First-principles data

polar orthorhombic hafnia (Pca2_1, No. 29), Al(Hf) defect; r2SCAN; d_min(Al–O), q = +1: 1.83 Å; off-center displacement of Al (charge state +1): 0.43 Å
ZrO2 (Pca21), interstitial Al; DD-RSH-CAM; d_min(Al–O), q = +3: 1.82 Å; d_min(Al–O), q = 0: 1.80 Å; d_min(Al–O), q = -1: 1.82 Å